{"compound": "rutile HfO2 (001)", "system": "film thickness 14.6 Å", "method": "DFT (r2SCAN)", "ionisation energy [eV]": 5.84}
{"compound": "ordered Al0.5Ga0.5P", "space_group": "P-4m2", "method": "GFN1-xTB (tight binding)", "max. Γ phonon freq. (computed cell) [cm^-1]": 368.6, "formation energy referenced to the F-43m phases of AlP and GaP [meV/atom]": -46.38}